NiAs-type SnCu (space group P6₃/mmc), strained +3% in shear between [0001] and [11-20] by GGA-PBEsol (remark: without LO-TO splitting) => maximum zone-center phonon frequency (no LO-TO splitting) 236 cm-1
ZnPbBi2 (space group I-42d) by GGA-PBEsol (remark: without LO-TO splitting) => maximum zone-center phonon frequency (no LO-TO splitting) 171 cm-1